Formula  System  Functional  Remark  Result
low-cristobalite SiO₂ (101) facet terminated by single silanols at 4.9/nm²  C atom (in C12H14O3Y; bonded to H, 2 C and Y; one of 6 alike) of the adsorbed product of the step O-Y(MeCp)2* + O3 → O-Y(MeCp)(MeCpO3)* (earlier: Y(MeCp)3 binds at O-H and loses MeCp as MeCpH), coverage 0.61 per nm²  PBEsol ΔSCF on r2SCAN+rVV10 geometries  not checked against measurements; the product may have lower forms  core-level C 1s binding-energy shift (relative to C bonded to H, 2 C and Y in gaseous Y(MeCp)3, C-C 1.41 Å, C-Y 2.72 Å) -0.21 eV
fluorinated monoclinic HfO2(-111), with 18.3 F per nm²  C atom (bonded to O and 2 C; one of 2 alike) of intact adsorbed acetylacetone (enol), coverage 0.76 per nm²  HSE06 ΔSCF on r2SCAN+rVV10 geometries  not checked against measurements; the surface is metastable, as it has a lower form; a bond of the surface opens  core-level C 1s binding-energy shift (relative to C bonded to O and 2 C in gaseous Hacac, C-O 1.25 Å, C-C 1.43 to 1.50 Å) 2.05 eV
bare monoclinic-phase ZrO₂ (-111) substrate  C atom (bonded to 3 H and S) of intact adsorbed MeSH, coverage 0.75 per nm²  r2SCAN ΔSCF on r2SCAN+rVV10 geometries  not checked against measurements; at best metastable, as a reacted form is lower  core-level C 1s binding-energy shift (relative to C bonded to 3 H and S in gaseous MeSH) -0.73 eV; initial-state part of the C 1s shift (relative to C bonded to 3 H and S in gaseous MeSH) 0.77 eV; final-state (screening) part of the C 1s shift (relative to C bonded to 3 H and S in gaseous MeSH) -1.50 eV
uncovered (111) face of iridium  C atom (bonded to 2 H, N and C; one of 2 alike) of intact adsorbed HNEt2, coverage 0.98 per nm²  r2SCAN ΔSCF on r2SCAN+rVV10 geometries  not checked against measurements  core-level C 1s binding-energy shift (relative to C bonded to 2 H, N and C in gaseous HNEt2, after adding the adsorbate-free surface's work function) -0.33 eV; initial-state part of the C 1s shift (relative to C bonded to 2 H, N and C in gaseous HNEt2, after adding the adsorbate-free surface's work function) 2.03 eV; final-state (screening) part of the C 1s shift (relative to C bonded to 2 H, N and C in gaseous HNEt2, after adding the adsorbate-free surface's work function) -2.36 eV